Calculated properties

1. bare GaN(10-10), O atom (in O4Ru; bonded to Ru, and to 2 Ga of the surface) of reacted RuO4 (split into O3Ru (on Ga and N) and O (on Ga)), coverage 1.01 per nm²: HSE06 ΔSCF on r2SCAN+rVV10 geometries (remark: not checked against measurements; other products may be lower; less sure, as electrons probably drifted into a level that the hole pulls down) O 1s BE shift (reference: O attached to Ru in RuO₄ vapor) -4.80 eV
2. Hf₀.₅Zr₀.₅O₂ (orthorhombic, (100) orientation) on SiO₂ (amorphous), O atom (bonded to 1 O at 1.45 Å, 1 Al at 1.98 Å and 1 Zr at 2.07 Å; bonded to the added Al; 1.6 Å into the orthorhombic Hf0.5Zr0.5O2 from the interface) at an O vacancy with 2 Al in place of Hf and Zr beside it (charge +2; 1.2 Å into the orthorhombic Hf0.5Zr0.5O2 from the interface) in a stack: HSE06 ΔSCF (remark: atoms' shifts narrowly missed their lab check; one small model of the interface; the alloy is an ordered stand-in) ΔBE O 1s vs. the mean reference line in pristine orthorhombic Hf₀.₅Zr₀.₅O₂ 3.04 eV
3. (101)-oriented α-cristobalite SiO₂ with a single-silanol surface concentration of 4.9 × 10¹⁴ cm⁻², O atom (in C4H10AlO3; bonded to 2 O) of the adsorbed product of the step O-AlEt2* + O3 → O-AlEt(OOOEt)* (earlier: AlEt3 monomer binds at O-H and loses Et as C2H6), 0.61 nm⁻² coverage: HSE06 ΔSCF on r2SCAN+rVV10 geometries (remark: not checked against measurements; the product may have lower forms; less sure, as electrons probably drifted into a level that the hole pulls down) O 1s core-level shift relative to O bonded to 2 O in gas-phase O₃ -7.46 eV
4. bare Ru(0001), O atom (bonded to P, and to Ru of the surface) of intact adsorbed BuPO3H2, coverage 0.63 per nm²: r2SCAN ΔSCF on r2SCAN+rVV10 geometries (remark: not checked against measurements) core-level O 1s binding-energy shift (relative to O bonded to P in gaseous BuPO3H2, after adding the adsorbate-free surface's work function) -0.25 eV, initial-state part of the O 1s shift (relative to O bonded to P in gaseous BuPO3H2, after adding the adsorbate-free surface's work function) 2.41 eV, final-state (screening) part of the O 1s shift (relative to O bonded to P in gaseous BuPO3H2, after adding the adsorbate-free surface's work function) -2.66 eV
5. amorphous multicomponent oxide with In, Ga and Zn cations in a mole ratio of 2:3:1, O atom (of a hydroxyl; neighbours Ga at 1.89 Å (which has 4 O), In at 2.14 Å (4 O); H at 0.990 Å; 0.99 Å from the defect) at an O vacancy holding two H (charge +2; as one H on metal and a hydroxyl; the missing O was bonded to 1 In and 2 Ga; nearest metals Ga at 1.8 Å, In at 2.2 Å, Ga at 2.5 Å, Ga at 3.4 Å and Ga at 3.8 Å): HSE06 ΔSCF on r2SCAN geometries (remark: a learned potential made the glass; without the cell's charged background, about 0.2 eV higher per unit of positive charge) ΔBE(O 1s) relative to the O mean in the defect-free film 1.51 eV
6. m-HfO₂(001)/a-SiO₂ heterostructure, O atom (bonded to 1 Si at 1.62 Å and 2 Hf at 2.08 to 2.48 Å; 2.8 Å from the defect's centre; 0.2 Å into the monoclinic HfO2 from the interface) at an O vacancy (charge 0; 0.6 Å into the amorphous SiO2 from the interface) in a stack: r2SCAN ΔSCF on HSE06 geometries (remark: atoms' shifts narrowly missed their lab check; one small model of the interface) XPS binding-energy shift of O 1s from the same atom's defect-free value -0.06 eV
7. W(110)/a-SiO₂/W(110) (+1.8 O/nm²), O atom (bonded to 2 Si at 1.61 to 1.67 Å with an angle of 126°; 2.4 Å from the defect's centre; 3.4 Å into the amorphous SiO2 from the electrode's outer plane) at an O vacancy (1.7 Å into the amorphous SiO2 from the electrode's outer plane) in a stack: r2SCAN ΔSCF (remark: atoms' shifts narrowly missed their lab check; one small model of the interface; the stack has a lower, rebuilt form; the shift's zero is unsure by a few tenths of an eV) O 1s CLS vs. the mean BE 3–5.5 Å from the metal in defect-free a-SiO₂ -0.72 eV
8. TiN(001)/m-HfO₂(010)/TiN(001) stack, O atom (bonded to 3 Hf at 2.10 to 2.45 Å and 1 La at 2.29 Å; bonded to the added La; 3.2 Å into the monoclinic HfO2(010) from the electrode's outer plane) at La on Ti's site (1.0 Å outside the electrode's outer plane) in a stack: PBEsol ΔSCF on r2SCAN geometries (remark: atoms' shifts narrowly missed their lab check; one small model of the interface; the stack has a lower, rebuilt form; includes a wider rearrangement of the stack; the shift's zero is unsure by a few tenths of an eV) O 1s core-level shift relative to the mean binding energy 3 to 5.5 Å from the metal in defect-free monoclinic HfO₂(010) -0.49 eV, initial-state O 1s binding-energy shift with respect to the mean peak position 3–5.5 Å from the metal in monoclinic HfO₂(010) without the defect -0.36 eV, core-hole screening contribution to the O 1s BE shift, referenced to the average over sites 3–5.5 Å from the metal in defect-free m-HfO₂(010) -0.13 eV
9. (-111)-oriented monoclinic ZrO₂ after surface hydroxylation (4.5 × 10¹⁴ OH/cm² in bridging sites), O atom (bonded to C and Si) of intact adsorbed Si(OEt)4, 0.75 nm⁻² coverage: r2SCAN ΔSCF on r2SCAN+rVV10 geometries (remark: not checked against measurements; a bond of the surface opens) O 1s binding energy shift vs. O bound to C and Si in gaseous Si(OEt)4 -0.78 eV, initial-state part of the O 1s shift (relative to O bonded to C and Si in gaseous Si(OEt)4) 0.29 eV, final-state (screening) part of the O 1s shift (relative to O bonded to C and Si in gaseous Si(OEt)4) -1.07 eV
10. amorphous indium-zinc oxide (1:2 In:Zn), O atom (of a hydroxyl; neighbours Zn at 1.88 Å (which has 4 O), In at 2.13 Å (5 O); H at 1.016 Å; 1.02 Å from the defect) at interstitial H (charge +1; as a hydroxyl; nearest metals Zn at 2.3 Å, In at 2.7 Å, Zn at 2.8 Å, In at 2.9 Å and Zn at 3.0 Å): LAK ΔSCF on r2SCAN geometries (remark: a learned potential made the glass; includes a lasting rearrangement of the glass; without the cell's charged background, about 0.2 eV higher per unit of positive charge) ΔBE(O 1s) relative to the O mean in the defect-free film 1.07 eV
11. clean Al(111), O atom (in C11H10Co2O5; bonded to C; one of 5 alike) of the adsorbed product of the step CCTBA → CO* + C11H10Co2O5* (CCTBA dissociates at its Co-C bond), 0.91 nm⁻² coverage: RPBE ΔSCF on r2SCAN+rVV10 geometries (remark: not checked against measurements; the product may have lower forms) ΔE_B(O 1s) + Φ(adsorbate-free surface), relative to gaseous Co2(CO)6(HC≡CtBu), O bonded to C -2.52 eV
12. In₂O₃ (amorphous), O atom (of a hydroxyl; neighbours In at 2.17 Å (which has 4 O), In at 2.19 Å (6 O); H at 0.975 Å; 0.97 Å from the defect) at interstitial H (charge -1; as a hydroxyl; nearest metals In at 2.5 Å, In at 2.6 Å, In at 2.7 Å, In at 2.9 Å and In at 3.0 Å): LAK ΔSCF on r2SCAN geometries (remark: a learned potential made the glass; it may ionize in a larger cell; metals trap two of the electrons, and in HSE06 such forms are almost never as stable as charge +1; without the cell's charged background, about 0.2 eV higher per unit of positive charge) ΔBE(O 1s) relative to the O mean in the defect-free film 1.53 eV